Crystal  Symmetry  Theory  Remark  Electron effective mass [m0]
Li2B2ZrO6  R-3m  DFT-r2SCAN  -  0.81
AlBN2  P-4m2  DFT-PBEsol  -  0.43
Cs₃La₃Te₅S  Cm  TM  doubtful  0.65
NaPbIrH6  P3m1  DFT-PBEsol  -  0.64
RbLiGa2S4  I-4  GAM  -  0.38
AuCu2PS4  I-42m  DFT-PBEsol  -  0.15
CdIn₂GeO₆  R3̄  PBEsol+D3  -  0.15
Na₂CdO₂  I4/mmm  DFT-PBEsol  -  0.46
Sr₆SnS₈  Fm3̄m  DFT-r2SCAN  -  0.39
Zr2SnGeO8  Cmmm  DFT-PBEsol  -  0.37
Sc2CF2  P-3m1  rVV10  -  0.63
AuSbS₃  Cmc2₁  r2SCAN+D3(BJ)  doubtful  0.71